First-principles data

| Formula | Space group | System | Method | Remark | Result |
|---|---|---|---|---|---|
| Hf2ZrC3 | P-3m1 | - | revPBE | - | density of states within about 0.4 eV of the Fermi level 0.145 states/eV per atom |
| ordered CuS0.5Se0.5 | P3m1 | - | r2SCAN | - | density of states within about 0.4 eV of the Fermi level 0.338 states/eV per atom |
| SrAl4 | I4/mmm | - | LDA (VWN) | - | density of states within about 0.4 eV of the Fermi level 0.297 states/eV per atom |
| AgAl3 | Cmmm | Cu atom occupying an Ag lattice site (CuAg), substituted fraction x = 1/8 | PBEsol | - | density of states within about 0.4 eV of the Fermi level 0.358 states/eV per atom |
| α-Ti | P63/mmc | Hf substituting for Ti, 4.17% Hf | PBE | - | density of states within about 0.4 eV of the Fermi level 1.171 states/eV per atom |
| ordered Zr0.25Ti0.75Si | Pmmm | - | PBEsol | - | density of states within about 0.4 eV of the Fermi level 0.583 states/eV per atom |
| millerite-type NiSe | - | neutral antisite Se on the Ni sublattice (SeNi), 30-site supercell | LDA | - | density of states within about 0.4 eV of the Fermi level 0.593 states/eV per atom |
| Ba2TiNbO6 | P4/mmm | - | LDA | - | density of states within about 0.4 eV of the Fermi level 0.213 states/eV per atom |
| Ti2GeSi3 | P2/c | - | r2SCAN | - | density of states within about 0.4 eV of the Fermi level 0.328 states/eV per atom |
| Ru5Ir | P-6m2 | - | AM05 | - | density of states within about 0.4 eV of the Fermi level 0.816 states/eV per atom |
| CsCl-type MgSc | - | Li atom occupying a Mg lattice site (LiMg), substituted fraction x = 1/16 | r2SCAN | - | density of states within about 0.4 eV of the Fermi level 1.028 states/eV per atom |
| BaFe2PAs | I4mm | K atom occupying a Ba lattice site (KBa), substituted fraction x = 1/5 | PBEsol | - | density of states within about 0.4 eV of the Fermi level 0.756 states/eV per atom |
| PtAgCuIn | Pmmm | Au atom occupying a Pt lattice site (AuPt), 25% Au substitution | PBE | - | density of states within about 0.4 eV of the Fermi level 0.361 states/eV per atom |
| In2CO | R3m | neutral In monovacancy (VIn) (next to 1 C and 3 O), 28-site supercell | vdW-DF-cx | - | density of states within about 0.4 eV of the Fermi level 0.249 states/eV per atom |
| Nb4CN | P21/m | - | r2SCAN+rVV10 | - | density of states within about 0.4 eV of the Fermi level 0.410 states/eV per atom |
| TaMoCo6 | P-6m2 | Ni substituting for Co (site 2 of 2), 1 in 18 | PBEsol | - | density of states within about 0.4 eV of the Fermi level 0.935 states/eV per atom; spin polarisation near the Fermi level -1.82 %; largest spin moment on one atom 0.135 μB |
| Mg3Cu3Ag2 | C222 | - | LDA | - | density of states within about 0.4 eV of the Fermi level 0.295 states/eV per atom; energy of mixing from Mg3Cu5 and Mg3Ag5 in the C222 structure 23.19 meV/atom |
| TiNb2Al9 | C2/m | - | PBE | - | density of states within about 0.4 eV of the Fermi level 0.267 states/eV per atom |
| Fe2Pt3Ni3 | P4mm | Cu atom occupying a Ni lattice site (CuNi) (next to 4 Fe, 4 Ni and 4 Pt), 8.33% Cu substitution | PBE | - | density of states within about 0.4 eV of the Fermi level 0.945 states/eV per atom; spin polarisation near the Fermi level -51.21 %; net spin moment of the cell 36.7 μB; largest spin moment on one atom 3.068 μB |
| TiCu6Al | Pmm2 | - | PBEsol | - | density of states within about 0.4 eV of the Fermi level 0.466 states/eV per atom |
| ordered Sn0.5Si1.5GeC | Pmm2 | Sb atom occupying a Ge lattice site (SbGe) (2-fold site), +3% biaxial strain in the (001) plane (indexed on the ordered cell), 1 in 8 | PBEsol | - | density of states within about 0.4 eV of the Fermi level 0.226 states/eV per atom |
| Ti2CSn MAX phase | P63/mmc | neutral H interstitial, 32-atom cell | AM05 | - | density of states within about 0.4 eV of the Fermi level 0.471 states/eV per atom |
| RuO2 | P42/mnm | Sb substituting for Ru, 1 in 8 | PBE | - | density of states within about 0.4 eV of the Fermi level 0.586 states/eV per atom |
| rock-salt InN | Fm-3m | - | PBE+D4 | doubtful | density of states within about 0.4 eV of the Fermi level 0.041 states/eV per atom |
| HfZr5N6 | C2/m | neutral N self-interstitial (N_i), 24-site supercell | r2SCAN+D3(BJ) | - | density of states within about 0.4 eV of the Fermi level 0.255 states/eV per atom |
| HfTaSe3Te | Pm | Y substituting for Hf (next to 6 Se), 25% Y | optB88-vdW | doubtful | density of states within about 0.4 eV of the Fermi level 0.368 states/eV per atom |
| ordered Ti2Ga0.5Al0.5C | P-6m2 | - | PBEsol | - | density of states within about 0.4 eV of the Fermi level 0.384 states/eV per atom |
| TiNbGe2Si2 | C2 | W atom occupying a Nb lattice site (WNb), 25% W substitution | PBEsol | - | density of states within about 0.4 eV of the Fermi level 0.343 states/eV per atom |
| Mo3VS7Se | P3m1 | - | rev-vdW-DF2 | - | density of states within about 0.4 eV of the Fermi level 0.179 states/eV per atom; spin polarisation near the Fermi level -16.99 %; largest spin moment on one atom 0.688 μB |
| Hf3Zr4N7 | P-1 | O substituting for N (next to 6 Zr), 1 in 14 | PBE | - | density of states within about 0.4 eV of the Fermi level 0.325 states/eV per atom |
| InAl3C3 | P-6m2 | neutral antisite Al on the In sublattice (AlIn), 28-site supercell | r2SCAN | - | density of states within about 0.4 eV of the Fermi level 0.174 states/eV per atom |
| Ba7Ga4As9 | Pmmn | - | PBE+D3(BJ) | - | density of states within about 0.4 eV of the Fermi level 0.085 states/eV per atom |